r2SCAN run on orthorhombic CaPdAl (Pbcm), (100) facet finished: adsorption energy of CO by r2SCAN = -1.51 eV
r2SCAN run on cubic ZrMnPd₆ (Fm-3m), (111) facet, slab: large finished: adsorption energy of CO by r2SCAN = -2.001 eV
r2SCAN run on orthorhombic CaTi₂N₃ (Immm), (010) facet finished: adsorption energy of CO by r2SCAN = -1.318 eV
r2SCAN run on rhombohedral Ag₂Br₃ (R-3c), (11-20) facet finished: adsorption energy of CO by r2SCAN = -0.26 eV
r2SCAN run on tetragonal TiNb₄C₄ (I4/m), (001) facet finished: adsorption energy of CO by r2SCAN = -2.903 eV
r2SCAN run on tetragonal Ti₈N₅ (P-4m2) (remark: −4.75 eV on another face) finished: adsorption energy of CO by r2SCAN = -3.67 eV
r2SCAN run on monoclinic ZrNb₅C₆ (C2/m) finished: adsorption energy of CO by r2SCAN = -0.813 eV
r2SCAN run on hexagonal SrRh₆Si₃As (P-6m2), (20-21) facet finished: adsorption energy of CO by r2SCAN = -2.51 eV
r2SCAN run on monoclinic KLa₄Se₅ (C2/m), (31-2) facet finished: adsorption energy of CO by r2SCAN = -0.86 eV
r2SCAN run on orthorhombic CePtGe₂ (Immm), (105) facet finished: adsorption energy of CO by r2SCAN = -1.048 eV
r2SCAN run on ThPt2Ge2 (P4/nmm), (112) surface finished: adsorption energy of CO by r2SCAN = -1.219 eV
r2SCAN run on orthorhombic HfZrC (Imma), slab: large finished: adsorption energy of CO by r2SCAN = -4.483 eV
r2SCAN run on Ag2ZnSiTe4 (I-4), (110) surface finished: adsorption energy of CO by r2SCAN = -0.44 eV, adsorption energy of H2O by r2SCAN = -0.93 eV, adsorption energy of CO less that of H2O by r2SCAN = 0.49 eV
r2SCAN run on Cu2BeGeTe4 (I-4), (100) surface finished: adsorption energy of CO by r2SCAN = -1.17 eV
r2SCAN run on orthorhombic Rh₂B (Pnma) finished: adsorption energy of CO by r2SCAN = -2.265 eV
r2SCAN run on trigonal Zr₂CH (P3m1), (0001) facet finished: adsorption energy of CO by r2SCAN = -2.97 eV
r2SCAN run on tetragonal Mg₂Ir₅AlB₂ (P4/mbm), (110) facet finished: adsorption energy of CO by r2SCAN = -2.34 eV
r2SCAN run on Pt3Ge2 (Cmcm), (110) surface finished: adsorption energy of CO by r2SCAN = -1.02 eV
r2SCAN run on orthorhombic Ti₃Al₅ (Pmmm), (112) facet finished: adsorption energy of CO by r2SCAN = -2.108 eV
r2SCAN run on rhombohedral ZrTaC₂ (R-3m), (10-14) facet finished: adsorption energy of CO by r2SCAN = -0.769 eV
r2SCAN run on trigonal Zr₂CoCuSn₂ (P3m1), (10-12) facet finished: adsorption energy of CO by r2SCAN = -2.53 eV
r2SCAN run on trigonal Cu₃In₂ (P-3m1), (11-20) facet finished: adsorption energy of CO by r2SCAN = -1.06 eV
r2SCAN run on orthorhombic Rh₃B (Cmcm), (100) facet, slab: large finished: adsorption energy of CO by r2SCAN = -2.14 eV
r2SCAN run on cubic HfRu₃B (Pm-3m), (111) facet, slab: large finished: adsorption energy of CO by r2SCAN = -2.69 eV